DFT results

TiMo3N4 (P6_3/mmc) by LDA -> density of states within about 0.4 eV of the Fermi level 0.446 states/eV per atom
AgBC4N4 (P-43m), platinum replacing boron, 1 in 4 by r2SCAN -> net spin moment of the cell 1 μB, largest spin moment on one atom 0.139 μB